[DFT-r2SCAN] tetragonal Sc4AsS3 in I4/mmm, #139: electronic DOS in a window of about ±0.2 eV centered on the Fermi energy = 0.473 states/eV per atom
[DFT (LDA)] β-polonium (11-20), d_slab = 11.9 Å (remark: doubtful): electronic DOS in a window of about ±0.2 eV centered on the Fermi energy = 0.486 states/eV per atom
[DFT-HSE06] hexagonal Zr3Ni4Si2 (10-10) in P-62m, #189, d_slab = 16.3 Å: electronic DOS in a window of about ±0.2 eV centered on the Fermi energy = 0.630 states/eV per atom
[DFT-PBEsol] Pt2Al, (100) film, about 11 Å thick, with Ir for the outermost Pt: electronic DOS in a window of about ±0.2 eV centered on the Fermi energy = 0.547 states/eV per atom
[DFT-HSE06] hexagonal CaYRh4Sn2 (11-20) in P-6m2, #187, d_slab = 6.7 Å: electronic DOS in a window of about ±0.2 eV centered on the Fermi energy = 0.407 states/eV per atom
[DFT-HSE06] trigonal ordered Zr0.5Ti0.5As (11-20) in P-3m1, #164, d_slab = 3.7 Å: electronic DOS in a window of about ±0.2 eV centered on the Fermi energy = 0.372 states/eV per atom
[r²SCAN+SOC] hexagonal LuIrSn (10-10) in P-62m, #189, d_slab = 12.9 Å (remark: doubtful): electronic DOS in a window of about ±0.2 eV centered on the Fermi energy = 0.600 states/eV per atom
[DFT-r2SCAN] orthorhombic Zr2PdSi2 (100) in Immm, #71, d_slab = 3.8 Å: electronic DOS in a window of about ±0.2 eV centered on the Fermi energy = 0.914 states/eV per atom
[BLYP] tetragonal BaZn2Bi2 (100) in I4/mmm, #139, d_slab = 7.5 Å (remark: doubtful): electronic DOS in a window of about ±0.2 eV centered on the Fermi energy = 0.387 states/eV per atom
[HISS] ZrAuCu in P-6m2: electronic DOS in a window of about ±0.2 eV centered on the Fermi energy = 0.476 states/eV per atom, Fermi velocity averaged over the Fermi surface = 5.176 10⁵ m/s
[HISS] TiRhCoZn in F-43m: electronic DOS in a window of about ±0.2 eV centered on the Fermi energy = 0.052 states/eV per atom
[DFT-r2SCAN] SrMgGa4, (10-10)-oriented film, ~12 Å thick, indexed on the ordered crystal's axes (remark: doubtful): electronic DOS in a window of about ±0.2 eV centered on the Fermi energy = 0.366 states/eV per atom
[DFT-r2SCAN] hexagonal La3Pd2CuIn3 (10-10) in P-62m, #189, d_slab = 19.7 Å: electronic DOS in a window of about ±0.2 eV centered on the Fermi energy = 0.680 states/eV per atom
[HSE12s+SOC] hexagonal TiTaAlN in P-6m2, #187: electronic DOS in a window of about ±0.2 eV centered on the Fermi energy = 0.315 states/eV per atom
[DFT-PBEsol] tetragonal SrScHfPt2 (100) in I-4m2, #119, d_slab = 6.8 Å: electronic DOS in a window of about ±0.2 eV centered on the Fermi energy = 0.937 states/eV per atom
[DFT-PBEsol] hexagonal Ti4SiC2As in P-6m2, #187: electronic DOS in a window of about ±0.2 eV centered on the Fermi energy = 0.455 states/eV per atom, Hill shear modulus = 96.57 GPa, E_VRH = 245.2 GPa, elastic stiffness constant C11 = 258.1 GPa, elastic stiffness constant C12 = 122.6 GPa, elastic stiffness constant C13 = 135.2 GPa
[DFT-PBEsol] TiZnGa in P-6m2: electronic DOS in a window of about ±0.2 eV centered on the Fermi energy = 0.428 states/eV per atom, Fermi velocity averaged over the Fermi surface = 3.501 10⁵ m/s, Hill shear modulus = 86.37 GPa, E_VRH = 210.5 GPa, elastic stiffness constant C11 = 246.0 GPa, elastic stiffness constant C12 = 83.03 GPa
[r²SCAN-L] hexagonal NbCoGe (11-20) in P63mc, #186, d_slab = 8.0 Å: electronic DOS in a window of about ±0.2 eV centered on the Fermi energy = 0.819 states/eV per atom
[HISS] tetragonal CuGa2Te4 (101) in I-42m, #121, d_slab = 15.5 Å: electronic DOS in a window of about ±0.2 eV centered on the Fermi energy = 0.463 states/eV per atom
[DFT-r2SCAN] WTi2O6, (10-10)-oriented film, film thickness ~13 Å, plane indexed on the ordered lattice, Mo replacing the outermost Ti atoms: electronic DOS in a window of about ±0.2 eV centered on the Fermi energy = 0.391 states/eV per atom, degree of spin polarisation around EF = 37.16 %, maximum site-projected spin moment = 0.733 μ_B
[DFT-r2SCAN] orthorhombic Hf3Se (010) in Cmcm, #63, d_slab = 10.2 Å: electronic DOS in a window of about ±0.2 eV centered on the Fermi energy = 0.918 states/eV per atom
[MS1] hexagonal Y3PtZn3Si2 in P-62m, #189: electronic DOS in a window of about ±0.2 eV centered on the Fermi energy = 0.385 states/eV per atom
[DFT-PBEsol] Pd3Te2, (010)-oriented film, approximately 11 Å thick, with S on the outermost Te sites (remark: doubtful): electronic DOS in a window of about ±0.2 eV centered on the Fermi energy = 0.508 states/eV per atom
[DFT-HSE06] tetragonal BaLa2Zn3 (110) in P4/mmm, #123, d_slab = 8.0 Å: electronic DOS in a window of about ±0.2 eV centered on the Fermi energy = 0.750 states/eV per atom